Si(110) surface with all other sites capped by H, band of the Si-Si stretch of SiH3 bonded to Si (mixed with the Ge-Si stretch of SiH2 bonded to Ge and Si; one mode per cell) at the reacting site after the step Si2H6(g) → Si2H5* + H* (at two bonded surface atoms (bare Si and bare Ge)), 1.3 nm² cell by DFT (PBEsol) (remark: the product may have lower forms) => harmonic frequency ω 437 cm^-1
zinc-blende GaAs (F-43m), S on As's site next to interstitial H, charge 0, C3v symmetry, local vibrational mode: the highest of 4, mainly a stretch of Ga-H by PBEsol at r²SCAN's lattice => ω_harm (64-site cell, 1 k-point) 1614 cm^-1
OH-functionalized 4H-SiC(0001) with one group per top-layer Si atom, band of the bend of OH bonded to Hf and Si (the higher in wavenumber of 2 such; one mode per cell) at the reacting site after the step O-H* + Hf(NMe2)4 → O-Hf(NMe2)3* + HNMe2, 1.0 nm² cell by r²SCAN+rVV10 (remark: an idealized termination; the product may have lower forms) => harmonic frequency ω 1143 cm^-1
hydroxylated α-cristobalite SiO2(101) (single silanols, 4.9 OH/nm²), band of the skeletal bend at N bonded to two C, Hf and Mg (mixed with the Hf-N stretch of N bonded to two C, Hf and Mg; one mode per cell) at the reacting site after the step Mg-O-H* + Hf(NMe2)4 → Mg-O-Hf(NMe2)3* + HNMe2 (earlier: MgCp2 binds at O-H and loses Cp as CpH, then H2O replaces the grafted group's Cp with OH, releasing CpH), 1.6 nm² cell by rev-vdW-DF2 (remark: such values missed their lab check in r2SCAN+rVV10; the product may have lower forms) => harmonic frequency ω 478 cm^-1
pristine Mo(110), band of the antisymmetric C-H stretch of CH3 bonded to C (one mode per cell) at the reacting site before the step Et* → CH2=CH2* + H* (earlier: Et is adsorbed alone), 1.1 nm² cell by r²SCAN+rVV10 (remark: such values missed their lab check in r2SCAN+rVV10) => harmonic frequency ω 3116 cm^-1, Morse-corrected vibrational frequency 2985 cm^-1, vibrational wavenumber in the harmonic approximation with hydrogen exchanged for deuterium 2314 cm^-1
(2×2)-O/Ru(0001), 0.25 ML in hcp hollow sites, band of the skeletal bend at C bonded to three C, Pt and Ru (mixed with the skeletal bend at CH bonded to two C and Pt; Ru-C stretch of CH2 bonded to C and Ru; the 3rd highest in wavenumber of 4 such; one mode per cell) at the reacting site after the step Pt(MeCp)Me3 → C9H15Pt* + H* (Pt(MeCp)Me3 dissociates at a C-H bond of the ring's methyl), 1.0 nm² cell by DFT (PBEsol) (remark: such values missed their lab check in r2SCAN+rVV10; the product may have lower forms) => harmonic frequency ω 376 cm^-1
HfZrO4 (Pc), interstitial O next to interstitial O, polar orthorhombic phase, Hf and Zr in alternate (001) planes, charge +2, at a 3-fold site of O, C1 symmetry, local vibrational mode: the 3rd highest of 3, mainly a stretch of O-O by HSE06 at r²SCAN's lattice (remark: its lab check passed, but had no case like this; the structure may be metastable in r2SCAN) => ω_harm (96-site cell, 1 k-point) 989 cm^-1
pristine Ir(111), band of the skeletal bend at N bonded to two C and two Ir (mixed with the antisymmetric Ir-N stretch of N bonded to two C and two Ir; skeletal bend at Ir bonded to 9 Ir and N; the 2nd highest in wavenumber of 3 such; one mode per cell) at the reacting site before the step NMe2* + H* → HNMe2 (earlier: HNMe2 dissociates at a bond to H), 1.0 nm² cell by r²SCAN+rVV10 (remark: such values missed their lab check in r2SCAN+rVV10) => harmonic frequency ω 453 cm^-1, vibrational wavenumber in the harmonic approximation with hydrogen exchanged for deuterium 405 cm^-1
β-Si3N4(10-10) with 4.5 NH2 and 4.5 NH per nm², band of the wag of NH2 bonded to Si (mixed with the motion of the slab's own bonds; 6 modes per cell) at the reacting site before the step N-H* + HfCl4 → N-HfCl3* + HCl, 1.3 nm² cell by DFT (PBEsol) (remark: such values missed their lab check in r2SCAN+rVV10; less sure, as it couples to atoms that were held) => ω_harm (intensity-weighted mean) 714 cm^-1
cubic Y2O3 (Ia-3), (O_{i}–O_{i}) defect complex, charge 0, C1 symmetry, local vibrational mode: the 2nd highest of 2, mainly a stretch of O-O by PBEsol at r²SCAN's lattice (remark: its lab check passed, but had no case like this) => harmonic frequency ω 906 cm^-1
pristine Al(111), band of the Mo-C stretch of C bonded to Mo and O (one mode per cell) at the reacting site after the step Mo(CO)6 → Mo(CO)5* + CO*, 1.1 nm² cell by r²SCAN+rVV10 (remark: such values missed their lab check in r2SCAN+rVV10; the product may have lower forms) => harmonic frequency ω 407 cm^-1
hydroxylated (0001) surface of α-Al2O3 at a bridging OH coverage of 15.3 nm⁻², band of the bend of OH bonded to two Al (the highest in wavenumber of 3 such; one mode per cell) at the reacting site after the step O-H* + O-MoF5* → (O)2MoF4* + HF (earlier: MoF6 binds at O-H and loses F as HF), 1.4 nm² cell by r²SCAN+rVV10 (remark: such values missed their lab check in r2SCAN+rVV10; the product may have lower forms) => harmonic frequency ω 1058 cm^-1, vibrational wavenumber in the harmonic approximation with hydrogen exchanged for deuterium 797 cm^-1
hydroxylated monoclinic HfO2(-111) slab carrying 2.3 bridging and 2.3 terminal OH groups per square nanometer, band of the antisymmetric deformation of CH3 bonded to C (2 modes per cell) at the reacting site after the step O-H* + Ru(EtCp)(dmpd) → O-Ru(EtCp)* + Hdmpd (dmpd = 2,4-dimethylpentadienyl), 1.3 nm² cell by DFT (PBEsol) (remark: such values missed their lab check in r2SCAN+rVV10; the product may have lower forms) => ω_harm (intensity-weighted mean) 1422 cm^-1
B3 AlAs, (Vac_{As}–H_{i}) defect complex, charge +2, C3v symmetry, local vibrational mode: the 2nd highest of 3, a bend or wag of H across its bond to Al, 2-fold degenerate by HSE06 at r²SCAN's lattice => ω_harm (64-site cell, 1 k-point) 549 cm^-1
hexagonal-phase La2O3(0001), bare, band of the umbrella of CH3 bonded to N (mixed with the antisymmetric deformation of CH3 bonded to N; 2 modes per cell) at the reacting site after the step SiMe3(NMe2) → SiMe3* + NMe2*, 1.2 nm² cell by rev-vdW-DF2 (remark: such values missed their lab check in r2SCAN+rVV10; the product may have lower forms) => ω_harm (intensity-weighted mean) 1383 cm^-1
pristine Cu(110), band of the antisymmetric C-H stretch of CH3 bonded to N (4 modes per cell) at the reacting site after the step SiMe3(NMe2) → SiMe3* + NMe2*, 1.1 nm² cell by rev-vdW-DF2 (remark: such values missed their lab check in r2SCAN+rVV10; the product may have lower forms) => ω_harm (intensity-weighted mean) 2934 cm^-1